compound & symmetry & system & functional & result \\
\hline
C2H6Hg2O6Se2 & C2/c & under 6 GPa & rVV10 & volume 11.0 Å³ per atom \\
1T-PtSe2 & P-3m1 & shear strain of +3.6% between the [1-100] and [11-20] directions & vdW-DF2 & density of states within about 0.2 eV of the Fermi level 0.090 states/eV per atom; energy relative to the unstrained cell 3.479 meV/atom; shear stress 1.407 GPa \\